Calculated properties

crystal & theory & length of the newly formed Mo–O bond in the first product [Å] & MBO of the newly formed Mo–O bond in product 1 & Hirshfeld atomic charge of molybdenum in product 1 [e] & H-Cl bond length in the second product (bond formed by the reaction) [Å] & H–Cl Mayer bond order in the second product (new bond) \\
\hline
protolytic elimination of HCl from Mo(CH3O)Cl4 + CH3OH to form Mo(CH3O)2Cl3 in the gas phase & ωB97X-D3(BJ) & 1.80 & 1.11 & 0.78 & 1.28 & 0.99 \\